formula, space group, system, method, result
Ca4HfNb3N8, "R-3m, rhombohedral", -, PET-OMat-S (machine-learned potential), bulk modulus 180 GPa
NbMo6(0001), "R-3m, rhombohedral", 19.1 Å film, DFT-PBEsol, surface energy 3.53 J/m²
SnGe14Si, "R3m, rhombohedral", "neutral H interstitial (H_i), 48-atom cell", DFT-HSE06, calculated widest gap near the Fermi level 0.308 eV; calculated gap between filled and empty levels 0.000 eV
Zr6CN2, "P-31m, trigonal", "neutral N vacancy (V_N), 27-atom cell, from the pure elements", MACE-MPA-0 (machine-learned potential), formation energy 4.16 eV
Rh5Pt4(001), "I4/mmm, tetragonal", 3.8 Å film, DFT-r2SCAN, work function 5.50 eV
FrScSe2(11-20), "P63/mmc, hexagonal", 10.0 Å film, DFT-PBEsol, ionization energy 3.88 eV
Ru4RhAl5, "P4/mmm, tetragonal", -, DFT-r2SCAN, lattice constant a 2.980 Å; lattice constant c 14.91 Å
tetragonal SrTiO3, -, "Ir substitutional on Sr (Ir_Sr), 1 in 8", DFT-HSE06, lattice constant a 5.498 Å; lattice constant c 7.731 Å; mean distance from the doped site to its 12 nearest neighbours 2.741 Å; change in volume per atom -1.029 %